Computed values

1. Ag1 Au6 Sn5 [Pm], Mg_Ag, 1 in 4: r2SCAN meta-GGA length of lattice vector a 4.212 Å, cell parameter along the b axis 5.660 Å, c lattice constant 11.45 Å, average distance from the impurity site to the 6 nearest atoms 2.806 Å, relative variation of the volume per atom 0.124 %